Calculated properties

amorphous SiO2 with 4.1 OH per nm², carrying the product of O-H* + Mo(PhEt)2 → O-Mo(PhEt)(PhEt·H)*, H2 adsorbed, 1.45 nm² supercell by transition-state theory on r2SCAN+rVV10 (remark: not checked against measurements; one patch of a glass that a learned potential made; the precursor's own reaction is doubtful; the slab has a lower form) => log10 of the desorption prefactor of the molecularly adsorbed species in s⁻¹ at 250 °C 12.8, log10 of the rate constant for non-dissociative desorption in s⁻¹ at 250 °C 13.0, log10 of the rate constant for non-dissociative desorption in s⁻¹ at 350 °C 12.9, log10 of the rate constant for non-dissociative desorption in s⁻¹ at 450 °C 12.9
gas-phase dissociative ionization e⁻ + nPr → C3H6⁺ + H + 2 e⁻, parent molecule: propyl radical by PBE0-D3(BJ)//ωB97X-D3(BJ) (remark: not checked against measurements) => thermodynamic threshold energy at 0 K 10.86 eV